First-principles data

Calculations on diffusion of interstitial Cr in cubic CaF₂ (path: the lowest for long-range travel, charge +1) with r2SCAN (remark: depends on the cell's size; the supercell may bias an open shell's anisotropy; not checked against measurements) yield an energy barrier to migration with the cell volume changed hydrostatically by -1.5% of 1.692 eV, an energy barrier to migration with the cell volume changed hydrostatically by +1.5% of 1.476 eV, an Em at -2% biaxial (001) in-plane strain, most favourable orientation of 1.729 eV, an Em at +2% biaxial (001) in-plane strain, most favourable orientation of 1.334 eV, a lowest migration barrier over all orientations with uniaxial stress along [110] giving -1% strain of 1.516 eV and a lowest migration barrier over all orientations with uniaxial stress along [110] giving +1% strain of 1.472 eV.
With PBEsol at r²SCAN's lattice, we obtain for a N dopant on an O site complexed with a Si dopant on a La site (N_O–Si_La) in hexagonal La₂O₃ (charge -2, at a 6-fold site of O, C1 but nearly Cs symmetry, local vibrational mode: the highest of 3, mainly a stretch of Si-N) (remark: its lab check passed, but had no case like this) a harmonic vibrational frequency of 645 cm⁻¹.
Calculations on R3m InGaZnO₄ with 11.1% of the In atoms replaced by Mn (1.4×10²¹ cm⁻³) (crystalline, Ga and Zn in distinct layers, ordered neutral dopants, lattice constants fixed at pristine r2SCAN values, SOC neglected) with TASK on r²SCAN geometries (remark: not checked against measurements) yield a Mn character at the bottom of the conduction band of 0.7 % and a CBM spin splitting (minority − majority) of 0.027 eV.
With r²SCAN+rVV10//rev-vdW-DF2, we obtain for the reaction Mo(cyclo[CCHCHCHCH])(Cp)* → Mo(Cp)* + cyclo[CCHCHCHCH]* on Si-terminated hexagonal MoSi2(10-11) (remark: the same calculation in rev-vdW-DF2 missed its lab check; the saddle has no imaginary mode on a rigid slab) an intrinsic activation energy of the surface step, from the adsorbed reactant of 0.34 eV.
With r²SCAN ΔSCF on HSE06 geometries, we obtain for an O atom (bonded to 1 Si at 1.61 Å and 1 Hf at 2.02 Å with an angle of 149°; 3.3 Å from the defect's centre; 0.2 Å into the amorphous SiO2 from the interface) at interstitial O (charge 0; 0.3 Å into the amorphous HfO2 from the interface) in a stack of amorphous HfO2 on amorphous SiO2 (remark: atoms' shifts narrowly missed their lab check; one small model of the interface; a lower structure may be missing; includes this model's interface dipole) a ΔEB(O 1s) referenced to the average line position inside the a-HfO₂ layer without the defect of 0.31 eV.
Calculations on a free-standing 0.43 nm thick (111) film of OsAl (Pm-3m) (5 atomic layers, both faces Al-terminated, 300 K, current along [1-21]) with r2SCAN (remark: not checked against measurements; magnetic here, unlike the bulk, perhaps spuriously; functionals differ widely on its moments) yield a ballistic conductance per unit width G/W of 5.20 G₀/nm, a ballistic electrical conductance divided by cross-section area of 0.932 ×10¹⁵ S/m², a ballistic conductance per unit area normalised by its bulk value of 0.683, a ratio of electrical conductivity to that of the bulk for a common constant relaxation time of 0.435 and a ratio of majority-spin to total ballistic conductance of 45 %.
Calculations on an O atom (bonded to 3 Zn; to 4 Zn without the defect; 2.36 Å from the defect) at an O vacancy (charge +2; the missing O was bonded to 4 Zn; nearest metals Zn at 2.1 Å, Zn at 2.6 Å, Zn at 2.7 Å, Zn at 2.8 Å and Zn at 3.4 Å) in non-crystalline Ga-Zn oxide of metal composition Ga:Zn = 1:5 with r2SCAN (remark: such values missed their lab check; a learned potential made the glass) yield a ¹⁷O quadrupole coupling constant (C_Q) of 2.91 MHz and an asymmetry parameter η of the electric field gradient tensor of 0.44.
With RPBE//rev-vdW-DF2, we obtain for the reaction Ni(EtCp)2(g) + 14 HCOOH(g) → Ni(s) + 28 CO(g) + 23 H2(g) (remark: this method missed its lab check, putting depositions too far uphill) a reaction energy (electronic) of 29.21 eV, a Gibbs free energy of reaction at 200 °C and 1 bar partial pressure of each gas of -0.50 eV, a Gibbs free energy of reaction at 300 °C and 1 bar partial pressure of each gas of -5.44 eV and a Gibbs free energy of reaction at 400 °C and 1 bar partial pressure of each gas of -10.41 eV.